Calculations on GaS (R-3m) with r2SCAN+rVV10 and r2SCAN yield an average longitudinal optical (LO) phonon energy of 43 meV.
Calculations on α-GeS with r2SCAN+rVV10 and r2SCAN yield an average longitudinal optical (LO) phonon energy of 37 meV.
Calculations on monoclinic BiSbTe₃ (P2/m) with r2SCAN+rVV10 and r2SCAN yield an average longitudinal optical (LO) phonon energy of 15 meV.
With r2SCAN+rVV10 and r2SCAN, we obtain for orthorhombic BN (Fmm2) an average longitudinal optical (LO) phonon energy of 179 meV.